{"compound": "(010)-oriented K2PdO2 surface", "space_group": "Immm, No. 71", "system": "5.3 Å thick layer", "method": "GGA-PBEsol", "E_surf [J/m2]": 0.5}